Simulation summary

Compound, Space group, Case, Functional, γ_avg [J/m2], Mean surface stress (f_xx + f_yy)/2 (tension positive) [N/m]
CuTi2S4, R-3m, "(10-11) surface, ending in Ti over 2 S and, on the other side, ending in Ti over Ti and 2 S", DFT-r2SCAN, 0.85, -0.6
YAl2, Fd-3m, "(100) surface, ending in 2 Al over Y and, on the other side, ending in Y over 2 Al", DFT-r2SCAN, 1.57, 1.5